We ran r²SCAN+rVV10 on PuY2Na3Se6 [C2/m] and found that its conduction-band density-of-states effective mass is 14 m_e, its electron effective density of states (Nc) at 300 K is 1.3e+21 cm^-3, its spacing of the two lowest conduction bands in the spin channel of the CBM is 0.03 eV, its hole DOS mass mdh is 20 m_e, its valence-band effective DOS at 300 K is 2.2e+21 cm^-3 and its energy separation to the next valence band of the same spin is 0.11 eV. We ran r²SCAN+rVV10 on SmLaK2Se4 [P2/m] and found that its conduction-band density-of-states effective mass is 0.87 m_e, its electron effective density of states (Nc) at 300 K is 2e+19 cm^-3, its gap to the next-higher conduction band is 0.05 eV, its hole effective mass is 0.92 m_e, its hole DOS mass mdh is 1.5 m_e and its valence-band effective DOS at 300 K is 4.5e+19 cm^-3. When PmCeCl5 [P21/m] is calculated with r²SCAN+U, the conduction-band density-of-states effective mass is 11 m_e, the electron effective density of states (Nc) at 300 K is 9.7e+20 cm^-3, the spacing of the two lowest conduction bands in the spin channel of the CBM is 0.00 eV, the energy separation to the opposite-spin conduction band minimum is 0.17 eV, the hole effective mass is 6.2 m_e and the hole DOS mass mdh is 6.3 m_e. We ran r²SCAN+U on MnP4O12 [P21/c] and found that its conduction-band density-of-states effective mass is 2.7 m_e, its electron effective density of states (Nc) at 300 K is 1.1e+20 cm^-3, its spacing of the two lowest conduction bands in the spin channel of the CBM is 0.24 eV, its energy separation to the opposite-spin conduction band minimum is 1.12 eV, its hole effective mass is 21 m_e and its hole DOS mass mdh is 19 m_e.